{"formula": "ordered Ga0.75Al0.25As", "sg": "Cm", "xc": "PET-MAD-S 1.6 (machine-learned potential)", "E_f [eV per atom]": -0.49}
{"formula": "Mg2AsI", "sg": "R3m", "xc": "PBEsol", "E_f [eV per atom]": -0.65}
{"formula": "Ta3WGe4Si4", "sg": "Cm", "xc": "MACE-MPA-0 (machine-learned potential)", "E_f [eV per atom]": -0.24}
{"formula": "GeSb2Te4", "sg": "R3m", "case": "nanosheet, 1L nanosheet", "xc": "PET-OMAD-S (machine-learned potential)", "remark": "doubtful: it includes the strain energy of another functional's geometry", "E_f [eV per atom]": -0.08}